First-principles data

HfMn2Ni9 in P4/mmm, tetragonal by r²SCAN => mean density of states in a window of roughly ±0.4 eV centred on EF 0.591 states/eV per atom, spin polarization P close to the Fermi level -25.81 %, highest spin magnetic moment among all atomic sites 3.706 μ_B
Ti2W2CoPt3Si8 in C2/m, monoclinic, pressure: 4 GPa by GGA-PBEsol => mean density of states in a window of roughly ±0.4 eV centred on EF 0.452 states/eV per atom
YbFe2Ge2 in I4/mmm, tetragonal, non-spin-polarized by GGA-PBEsol => mean density of states in a window of roughly ±0.4 eV centred on EF 3.226 states/eV per atom, E − EFM (reference started ferromagnetic) 48.29 meV per Fe atom
CsLiAgF6 in P-31c, trigonal by mBEEF (remark: doubtful: the average over energy may be far from the value at the Fermi level itself, and can even change the other way) => mean density of states in a window of roughly ±0.4 eV centred on EF 0.605 states/eV per atom
Y4Ir7Pb6 in Im-3m, cubic, uniaxially strained by +1% along [001], zero transverse strain by r²SCAN+SOC => mean density of states in a window of roughly ±0.4 eV centred on EF 0.404 states/eV per atom
ScPd in Cmmm, orthorhombic by DFT-LDA => mean density of states in a window of roughly ±0.4 eV centred on EF 0.717 states/eV per atom
Fe2TeS6 in P4_2/mnm, tetragonal, pressure: 5 GPa by DFT-LDA => mean density of states in a window of roughly ±0.4 eV centred on EF 0.725 states/eV per atom, spin polarization P close to the Fermi level -8.35 %, highest spin magnetic moment among all atomic sites 1.183 μ_B
La2Pt8P in Amm2, +2.4% uniaxial strain along [100] by rMS-RPBEl => mean density of states in a window of roughly ±0.4 eV centred on EF 0.462 states/eV per atom
YFe2Al2 in I4/mmm, tetragonal, non-spin-polarized by r²SCAN => mean density of states in a window of roughly ±0.4 eV centred on EF 1.089 states/eV per atom, E − EFM (reference started ferromagnetic) 318.4 meV per Fe atom
HfTi2PdNi3P4 in Pm, monoclinic, pressure: 4 GPa by MS-B86bl => mean density of states in a window of roughly ±0.4 eV centred on EF 0.334 states/eV per atom
Sn5S3Se6Te in P3m1, trigonal, at the lattice parameters of Pt5S3Se6Te by HSE => mean density of states in a window of roughly ±0.4 eV centred on EF 0.198 states/eV per atom
Pd2As in Cmc2_1, orthorhombic, under biaxial strain of -3.6% in the (001) plane, other dimensions fixed by r²SCAN => mean density of states in a window of roughly ±0.4 eV centred on EF 0.320 states/eV per atom, energy difference ΔE with respect to the unstrained lattice 39.05 meV/atom, avg. in-plane stress (+ = tension) -12.65 GPa